Computed values

With PBEsol, we obtain for intergranular diffusion of nitrogen along the Σ3(111)[11̄0] symmetrical tilt boundary of bcc tungsten (remark: the same calculation in r2SCAN missed its lab check) an energy of the substitutional N above the most stable state of N there of 1.79 eV and an energy of the interstitial N above the most stable state of N there of 0.00 eV. With PBEsol, we obtain for N diffusion along the coincidence interface of Cu(111) with Ru(0001) (matched at 13:12 surface cells, rotated by 16.1°, Ru strained by -2.7% and -2.7%) (remark: the same calculation in r2SCAN missed its lab check; an idealized interface; metastable, as the host can rebuild around the defect) an energy of the substitutional N above the most stable state of N there of 0.78 eV. With PBEsol, we obtain for N diffusion along the coincidence interface of Mo(110) with TiN(001) (12:10 surface unit cells, twist angle 26.2°, in-plane strain in TiN of -1.9% and -4.1%) (remark: the same calculation in r2SCAN missed its lab check; an idealized interface) an energy of the substitutional N above the most stable state of N there of 1.39 eV and an energy of the interstitial N above the most stable state of N there of 0.00 eV. Calculations on N diffusion along the (21-31) twin boundary in hcp Ru with RPBE (remark: the same calculation in r2SCAN missed its lab check) yield an energy of the substitutional N above the most stable state of N there of 1.15 eV and an energy of the interstitial N above the most stable state of N there of 0.00 eV. With rev-vdW-DF2, we obtain for bulk diffusion of N in Ir (remark: the same calculation in r2SCAN missed its lab check) an energy of the substitutional N above the most stable state of N there of 0.94 eV and an energy of the interstitial N above the most stable state of N there of 0.00 eV.